DFT results

With r²SCAN, we obtain for VAl3 (I4/mmm) (D022 structure, in shear on (001) along [010], other stresses relaxed) an E_strain at shear strain γ = 21% of 197.5 meV atom⁻¹.
Calculations on *AlF3 → *AlF2 + *F over Rh(100) with optB88-vdW//rev-vdW-DF2 (remark: the same calculation in rev-vdW-DF2 missed its lab check) yield an activation energy (Ea) relative to the adsorbed reactant state of 0.92 eV and an Ea,app (from the gas-phase reactant) of -0.48 eV.
Calculations on the reaction Cu(PF3)* + PF3(g) → Cu(PF3)2* at a top Cu atom (originally bonded to 4 Cl) on (001) facet of CuCl2 (1.67 nm² surface cell) with rev-vdW-DF2//r²SCAN+rVV10 (remark: not checked against measurements; a lower magnetic state may exist; a state may be metastable; an electron also moves, which the equation doesn't show; another spin state is close in energy; its electronic state is in doubt) yield an energy of reaction for ligand uptake of -0.36 eV.
With r²SCAN+rVV10 on rev-vdW-DF2 geometries, we obtain for an ordered monolayer of the amine C4H11N (R-NH2 → RNH2*, R = butyl) on unmodified rhenium (0001) (3.81 molecules/nm², 1 per cell) (remark: not checked against measurements) a ΔE_rxn per molecule (vs uncoated surface + gas, negative if favourable) of -1.44 eV and a work function of the bare surface of 5.19 eV.
Calculations on one N2 molecule in MgAl2O4 in non-crystalline form with rev-vdW-DF2 on r²SCAN+rVV10 geometries (remark: not checked against measurements; a learned potential made the glass; in some cells a lower path may be missing, or what the saddle joins is unconfirmed, or the top is approximate, as no saddle converged, or the gas is partly an ion, which semilocal DFT favours) yield a 5-cell median of the bottleneck energy on the easiest permeation path through the glass, relative to the permeant in vacuum of 3.94 eV.
Calculations on a bilayer of α-In2Se3-type Al2Te3 (fourfold side down) on α-In2Se3-type Al2Te3 (fourfold side up) sliding from AcBbA BcCaB to AcBbA CaAbC stacking (sites lettered from the bottom, anions in capitals) with r²SCAN+rVV10 (remark: not checked against measurements) yield a formation energy of a shear domain wall within the FK model of 0.708 eV/nm, a tensile domain-wall energy per unit length in the FK model of 1.229 eV/nm and a tensile domain wall thickness in the FK model of 7.90 nm.
With r²SCAN+rVV10, we obtain for La/V co-substituted Pca2₁ Hf0.5Zr0.5O2 (La on 9.38% of cation sites, V on 9.38% of cation sites) (stress-free, Hf13Zr13La3V3O64 SQS supercell, one configuration) (remark: the polar phase is strongly distorted) a crystal density of 7.581 g/cm3 and an effective polar phonon frequency ω_eff of 255 cm⁻¹.
With ωB97M-V/SMD//B3LYP-D4, we obtain for the fourth intermediate in the aqueous cleavage of the Si-O bond of SiF3-OGa(OH)2(H2O) (a cluster model of a silicate of Ga) by H3PO4 (3 further explicit waters, etchant at 1 mol/L, associative path; at this point: adduct) a WBI(Si–O_leaving) of 0.46, an IAO atomic charge at the Si centre of 1.94 e and an IAO charge on the leaving O of -0.81 e.
With PBEsol ΔSCF on r²SCAN+rVV10 geometries, we obtain for a surface N atom (bonded to 3 Ga, and to O of the adsorbate; 0.1 Å below the adsorbate-free surface's top heavy atom) beside intact adsorbed O2 on bare, unpassivated (10-10) GaN (areal coverage of 1.01 per square nanometer) (remark: its lab check passed, but had no case like this) a BE(N 1s) relative to E_vac of the surface prior to adsorption (single-line experimental calibration) of 403.48 eV and a ΔBE(N 1s) vs. the substrate peak of 1.40 eV.
With r²SCAN-D4/SMD//B3LYP-D4, we obtain for Si–Ge bond scission in Si(OH)3-GeH3, a molecular model of SiGe, via acidic hydrolysis with H3O⁺ in water (associative attack at 1 molar etchant, with 3 more water molecules included explicitly) (remark: this method missed its lab check; probably too high, as the hydronium must stay beside the bond; ωB97M-V's barriers for Ge and SiGe are far above those from measured etch rates) a Gibbs free energy of activation ΔG‡ at 25 °C for the greatest climb from the reactants or any previously reached minimum of 117.4 kJ mol⁻¹ and a log₁₀(k_TST/s⁻¹) per bond (25 °C, [etchant] = 1 M) of -7.8.
Calculations on the aqueous cleavage of the Si-O bond of Si(CH3)2-O in the ring Si(CH3)2O(SiH2O)3 (a cluster model of a low-k organosilicate) by HF (associative attack at 1 molar etchant, with 3 more water molecules included explicitly) with LC-ωPBE-D3(BJ)/SMD//B3LYP-D4 (remark: this method missed its lab check; the change with temperature is unreliable) yield a log₁₀(k_TST/s⁻¹) per bond (80 °C, [etchant] = 1 M) of -3.4.
With HISS + one-dimensional multiphonon theory with HSE06 coupling, we obtain for N on O's site next to a vacancy of Zn in wurtzite ZnO (P63mc) (net spin 1 μB at charge 0 and 2 μB at charge -1, in a metastable form at charge 0) (remark: one charge is never the lowest (negative U); may be a broken-symmetry spin state; from an extrapolated curve; near or past the s-wave limit, so it only shows fast capture; such values missed their lab check badly, and real capture can be far faster) a hole trapping cross-section at 300 K, direct multiphonon mechanism, trap charge -1 before capture of 4.4e-13 cm².
With HSE, we obtain for sulfur incorporated on the selenium sublattice in MgZn3Se4 (P-43m) (atomically ordered alloy, each species in equilibrium with its pure elemental phase) (remark: not checked against measurements) a defect formation energy at mid-gap of -0.21 eV, a most stable charge state with the Fermi level at midgap of 0.00 e and a formation energy in the 0 charge state with the Fermi level at the valence band maximum of -0.21 eV.
With TASK on r²SCAN geometries, we obtain for InAlP2 (P-4m2) with Zn on 6.25% of the Al sites (6.8×10²⁰ cm⁻³) (ordered alloy, periodic array of neutral dopants, at the undoped r2SCAN lattice, no spin-orbit coupling) (remark: not checked against measurements) a zone-folding-corrected Fermi velocity ratio vF(doped)/vF(undoped band) of 0.96, a fraction of spectral weight remaining in the unfolded band at the Fermi surface (FS) of 87 %, a Zn-projected weight of the band at EF of 2.9 % and a projection of the pristine host band onto the atom the dopant replaces, at the Fermi surface of 0.3 %.
Calculations on an O atom (bonded to 2 In and 2 Zn; 3.37 Å from the defect) at interstitial H (charge +1; as a hydroxyl; nearest metals Zn at 2.4 Å, Zn at 2.5 Å, Zn at 2.6 Å, Zn at 2.7 Å and In at 2.7 Å) in a-In-Zn-O (cation ratio In:Zn = 1:2) with r²SCAN (remark: such values missed their lab check; a learned potential made the glass; the sign means little, as η is near 1) yield an electric quadrupole coupling constant C_Q of the O-17 nucleus of -1.73 MHz and an EFG asymmetry parameter η of 0.96.
Calculations on decohesion between adjacent (010) planes in titanium disilicide (TiSi2) (Cmcm) (C49 phase in the a < c < b setting, cut between layers 1.57 Å apart, Si termination on both surfaces) with r²SCAN yield an unrelaxed separation energy at an opening displacement of 0.15 Å of 0.122 J m-2, an unrelaxed separation energy at an opening displacement of 0.3 Å of 0.424 J m-2, an unrelaxed separation energy at an opening displacement of 0.45 Å of 0.822 J m-2, an unrelaxed separation energy at an opening displacement of 0.55 Å of 1.108 J m-2, an unrelaxed separation energy at an opening displacement of 0.6 Å of 1.252 J m-2 and an unrelaxed separation energy at an opening displacement of 0.8 Å of 1.805 J m-2.
With r²SCAN, we obtain for P substituting for Al at the RuAl(110)/N-terminated TiN(111) coincidence interface (A = 1.64 nm² per solute, coincidence lattice of 13:21 surface meshes, azimuthal rotation 11.3°, TiN strained by 1.7% and -1.2%) (remark: not checked against measurements; an idealized interface, with no sites tried inside the TiN; the host has moments that may be an artifact) a free-surface segregation energy from a substitutional site in bulk RuAl (negative if bound), solute on the RuAl fracture surface of -0.64 eV.
Calculations on EtSH adsorbed on Ge(110), with one H on each top Ge atom (coverage 0.74 per nm², intact) with RPBE-D3//r²SCAN+rVV10 (remark: not checked against measurements) yield an E_slab+ads − E_slab − E_ads,free of -0.30 eV.
With r²SCAN, we obtain for an O atom (of a hydroxyl; neighbours Ga at 1.84 Å (which has 4 O), Ga at 1.92 Å (5 O); H at 0.993 Å; 0.99 Å from the defect) at interstitial H (charge +1; as a hydroxyl; nearest metals Ga at 2.3 Å, Ga at 2.4 Å, Ga at 2.6 Å, Ga at 3.3 Å and Ga at 3.3 Å) in a-Ga-Zn-O (cation ratio Ga:Zn = 2:1) (remark: such values missed their lab check; a learned potential made the glass) an electric quadrupole coupling constant C_Q of the O-17 nucleus of 7.75 MHz and an EFG asymmetry parameter η of 0.42.
Calculations on an O atom (bonded to 1 Ga and 3 Zn; 3.34 Å from the defect) at an O vacancy (charge +2; the missing O was bonded to 1 Ga and 3 Zn; nearest metals Zn at 2.0 Å, Zn at 2.5 Å, Zn at 2.8 Å, Zn at 2.8 Å and Ga at 3.0 Å) in amorphous In-Ga-Zn oxide (In:Ga:Zn = 1:3:6) with r²SCAN (remark: not checked against measurements; a learned potential made the glass; includes a lasting rearrangement of the glass; without the cell's charged background, about 0.2 eV higher per unit of positive charge; with the core hole its sign may differ) yield an initial-state O 1s binding energy relative to the average for oxygen in the defect-free film of 0.84 eV and an O 1s binding energy shift in the initial-state approximation, relative to the same atom without the defect of 0.24 eV.
Calculations on an O atom (in Cl2MoO2; bonded to Mo, and to Si of the surface) of reacted MoO2Cl2 (turned into BrCl2MoO2 (with Br from the slab, on Si)) on Si(100)-(2×1) with the dangling bond of every dimer atom saturated by one Br (areal coverage of 0.85 per square nanometer) with HSE06 ΔSCF on r²SCAN+rVV10 geometries (remark: not checked against measurements; other products may be lower; less sure, as electrons probably drifted into a level that the hole pulls down) yield an O 1s core-level shift (CLS) from the line of O bound to Mo in gas-phase MoO2Cl2 of -2.06 eV.
Calculations on the reaction SiH3* → SiH2* + H* (decomposition of an adsorbed fragment; the group's H moves to a surface In atom that is two bonds from its site, and its Si atom bonds to a surface As atom that is bonded to its site) at two bonded surface atoms (In-SiH3 and As-H) on InAs (110) surface, otherwise clean (1.57 nm² surface cell) with r²SCAN+rVV10 yield a new H-In bond length in the product of 1.73 angstrom and a new Si-As bond length in the product of 2.37 angstrom.
Calculations on an O atom (bonded to 1 In and 2 Zn; 3.59 Å from the defect) at an O vacancy (charge +2; the missing O was bonded to 3 In and 1 Zn; nearest metals Zn at 2.1 Å, In at 2.4 Å, In at 2.5 Å, In at 3.0 Å and Zn at 3.7 Å) in a-In-Zn-O (cation ratio In:Zn = 2:1) with HSE06 on r²SCAN geometries (remark: such values missed their lab check; a learned potential made the glass; includes a lasting rearrangement of the glass) yield an electric quadrupole coupling constant C_Q of the O-17 nucleus of 4.93 MHz.
With r²SCAN, we obtain for a substrate-free layer, 3.07 nm thick, parallel to the (100) plane of cobalt monosilicide (CoSi) (P2_13) (56 layers of atoms, each face ending in cobalt and silicon, cut 1.32 Å above the Co/Si layer beneath) (remark: not checked against measurements; magnetic here, unlike the bulk, perhaps spuriously) an excess energy with respect to bulk at 0 K of 0.111 eV per atom and an excess energy normalized by the nominal surface area at 0 K of 2.60 J m-2.